{"compound": "CaHgAs", "space_group": "C2/m", "method": "r2SCAN meta-GGA", "volume per atom [A^3/atom]": 25.7}
{"compound": "BaLi2GeS4", "space_group": "P-421m", "method": "r2SCAN meta-GGA", "volume per atom [A^3/atom]": 24.2}